Simulation summary

| Crystal | Method | Remark | Segregation energy relative to the most stable site in bulk Ru (negative = favourable) [eV] |
|---|---|---|---|
| Ti diffusion along the Σ7 (0001) twist grain boundary in hcp Ru | r2SCAN meta-GGA | this method missed its lab check | -0.37 |